Task: estimate the DFT-LDA result for an orthorhombic KFeCl3(001) slab [Pnma, no. 62] (d_slab = 14.2 Å) (remark: doubtful: it includes the strain energy of another functional's geometry).
Answer: surface energy 0.36 J/m²

Task: estimate the GGA-PBEsol result for a monoclinic Ti2W3(100) slab [C2/m, no. 12] (d_slab = 19.3 Å).
Answer: surface energy 3.48 J/m²

Experimentally, GaP (zinc-blende, F-43m) has a surface energy of 1.9 J/m² ((110) face).
Q: What does WC give for a wurtzite gallium phosphide(11-20) slab [P6_3mc, no. 186] (d_slab = 3.8 Å)?
A: The surface energy is 0.66 J/m².

In the lab, TiC (Fm-3m) shows a mean surface energy of 1.19 J/m² (face).
Q: What does r2SCAN meta-GGA give for a zinc-blende titanium carbide(110) slab (d_slab = 8.3 Å) (remark: doubtful: it includes the strain energy of another functional's geometry)?
A: The surface energy is 2.10 J/m².

Task: estimate the EAM (force field) result for a ruthenium(10-10) slab (d_slab = 7.1 Å).
Answer: surface energy 2.93 J/m²

Q: What does PET-OMAD-S (machine-learned potential) give for a rhombohedral bismuth phosphide(11-20) slab [R3m, no. 160] (d_slab = 8.1 Å)?
A: The surface energy is 0.44 J/m².

Q: What does PET-OMat-S (machine-learned potential) give for a monoclinic CuInSeS(010) slab [Cc, no. 9] (d_slab = 4.0 Å)?
A: The surface energy is 0.29 J/m².

Task: estimate the GGA-PBEsol result for a monoclinic Co4HfZrSi4(010) slab [C2/m, no. 12] (d_slab = 7.4 Å).
Answer: surface energy 2.88 J/m²

Task: estimate the r2SCAN meta-GGA result for an orthorhombic Pd2GeSi(010) slab [Pmc2_1, no. 26] (d_slab = 6.3 Å).
Answer: surface energy 1.61 J/m²

Task: estimate the SevenNet-l3i5 (machine-learned potential) result for a cotunnite-type strontium hydride(001) slab (d_slab = 7.2 Å).
Answer: surface energy 0.45 J/m²

Task: estimate the PET-MAD-S 1.6 (machine-learned potential) result for a tetragonal WGeSi(110) slab [I4mm, no. 107] (d_slab = 7.0 Å).
Answer: surface energy 1.81 J/m²

Task: estimate the r²SCAN+rVV10 result for an anti-NiAs-type niobium nitride(10-10) slab (d_slab = 7.8 Å).
Answer: surface energy 2.75 J/m²